Within HSE06+D3(BJ), TiMo₃S₆Te₂ in P3m1 (under biaxial strain of +3% in the (0001) plane) is found to have a N(E) within ~0.4 eV of E_F of 0.139 states/eV per atom, a strain energy per atom of 25.83 meV per atom and an average in-plane stress (tensile positive) of 7.086 GPa.

Within r2SCAN+rVV10, Ge3Te4 in R-3m (on the lattice of Sn3Te4) is found to have a N(E) within ~0.2 eV of E_F of 0.603 states/eV per atom.

Al2S3 in C2/m was studied in rVV10 (remark: without LO-TO splitting), where its highest-frequency Γ mode without LO–TO splitting equals 520 cm^-1.

Sn₃SSe₅ in P3m1 was studied in rev-vdW-DF2, where its second-order elastic constant C13 equals 18.83 GPa, its second-order elastic constant C33 equals 28.17 GPa, its second-order elastic constant C44 equals 9.91 GPa and its ν_VRH equals 0.268.

rock-salt PbSe in Fm3̄m (under biaxial strain of -2.4% in the (110) plane) was studied in HSE12, where its calculated minimum direct band gap equals 0.749 eV, its strain energy per atom equals 11.75 meV per atom and its average in-plane stress (tensile positive) equals -3.431 GPa. Experiment gives unstrained PbSe (rocksalt, Fm-3m) a smallest direct gap of 0.29 eV (300 K, direct).

Within r2SCAN+rVV10, the Ba-Co-Ir-Cu compound Ba₂Co₃IrCu₂ in Pm is found to have a N(E) within ~0.4 eV of E_F of 0.601 states/eV per atom, a spin polarization near the Fermi level of -28.77 % and a maximum spin magnetic moment on a single atom of 1.807 μ_B.

Within PBEsol, the strontium hafnium zirconium oxide Sr₂HfZrO₆ in Pm is found to have a conduction-band effective mass of 0.54 m₀.

Within r2SCAN, the strontium lanthanum tin oxide SrLa₂SnO₆ in R3 (pressurized to 4 GPa) is found to have a cell volume per atom of 15.1 Å3/atom.

Within r2SCAN, ordered ZnS₀.₂Se₀.₈ in R3m (under biaxial strain of +1.2% in the (112̄0) plane) is found to have a strain energy per atom of 2.534 meV per atom and an average in-plane stress (tensile positive) of 1.517 GPa.

Within PET-OMat-S (machine-learned potential), the La-Y-Au-Ga compound La₅YAu₄Ga₂ in I4mm (remark: without LO-TO splitting) is found to have a highest-frequency Γ mode without LO–TO splitting of 158 cm^-1.

Within HSE06, the Ba-Sc-Hg-Al compound BaScHg₂Al₂ in P3̄m1 is found to have a N(E) within ~0.2 eV of E_F of 0.399 states/eV per atom, a Voigt–Reuss–Hill shear modulus of 37.60 GPa, a Young's modulus E in the Hill approximation of 91.79 GPa, a second-order elastic constant C11 of 131.0 GPa, a second-order elastic constant C12 of 38.18 GPa and a second-order elastic constant C13 of 21.26 GPa.

Within PET-OMAD-S (machine-learned potential), the scandium aluminum nitride Sc₅AlN₆ in P2/m is found to have an E_f of -1.93 eV per atom.